{"formula": "MoPt3", "sg": "I4/mmm", "xc": "SCAN+rVV10", "volume [Å³/atom]": 14.7}
{"formula": "trigonal Ag₃Al₂GaSe₆", "sg": "P31m", "xc": "PET-OMat-S (machine-learned potential)", "volume [Å³/atom]": 22.3}
{"formula": "cubic Sr₆Pb₂SO", "sg": "Fm3̄m", "xc": "r2SCAN0", "calculated band gap [eV]": 1.03}
{"formula": "rhombohedral ordered Cd₀.₅Zn₀.₅Se₀.₇₅Te₀.₂₅", "sg": "R3m", "xc": "PET-OMAD-S (machine-learned potential)", "lowest optical phonon at the zone centre (negative if imaginary) [cm⁻¹]": 28.62}